DFT results

compound  space group  case  functional  remark  result  experimental value
ScInN$_{2}$  R$\bar{3}$m  (11$\bar{2}$0)-oriented surface, 9.9-Å-thick slab  DFT-PBE  -  surface energy 1.90 J/m²  -
Al$_{2}$InGaO$_{6}$  R3  neutral In on the Al site (site 1 of 2), 40 atoms per supercell, pure elements as reference  PBE+D4  doubtful: it includes the strain energy of another functional's geometry  formation energy 5.02 eV  -
GaAl$_{2}$P$_{2}$As  Imm2  (010)-oriented surface, 3.9-Å-thick slab  r²SCAN+D3(BJ)  -  electron affinity 3.52 eV  -
InGaO$_{3}$  R32  -  r²SCAN+D3(BJ)  -  computed band gap 2.43 eV  InGaO3 (β-Ga2O3 type, C2/m): band gap = 3.3 eV (approximate)
BaPI  Cc  -  DFT-PBE  -  lattice constant a 10.14 Å; lattice constant b 5.082 Å; lattice constant c 9.662 Å; density 4.442 g/cm³; mean distance to the nearest neighbour 2.874 Å; β of the conventional cell 117.6 °  -
SrHg$_{2}$Si$_{2}$  Imm2  Al at the Si position (5-fold site), -1.2% biaxial strain in the (001) plane (indexed on the ordered cell), 12.5% Al doping  PBE+D4  -  density of states within about 0.4 eV of the Fermi level 0.306 states/eV per atom  -
Ga$_{2}$AlNP$_{2}$  Imm2  -  DFT-PBEsol  -  longitudinal speed of sound in a polycrystal 6.805 km/s; transverse speed of sound in a polycrystal 3.850 km/s; elastic Debye temperature 499.8 K  -
CaC$_{2}$-I  I4/mmm  (110)-oriented surface, 10.8-Å-thick slab  HSE06@PBE  -  computed band gap 2.81 eV  -